Calculated properties

RPBE gives C2SiTa [P3m1, trigonal] (38% unlike-species pairs, P3m1 ordering) (remark: doubtful: it includes the strain energy of another functional's geometry) a ΔE vs. P63mc order of -43.07 meV atom⁻¹.